Simulation summary

Formula & Symmetry & Theory & Calculated energy band gap [eV] \\
\hline
orthorhombic AlGaS2Te & No. 25 & DFT-PBEsol & 2.16 \\